Simulation summary

compound & space group & theory & result \\
\hline
Ta2O5 & Cmmm & SevenNet-l3i5 (machine-learned potential) & energy relative to the I4/mmm structure -124.1 meV/atom \\
CaHgC$_{2}$O$_{6}$ & R$\bar{3}$, No. 148 & r2SCAN meta-GGA & formation energy -1.8 eV/atom \\
HfVO$_{4}$ & P$\bar{4}$m2, No. 115 & WC & largest spin moment on one atom 0.946 μB \\
TiNb3Mo2C3 & P3m1 & DFT-LDA & density of states within about 0.2 eV of the Fermi level 0.535 states/eV per atom \\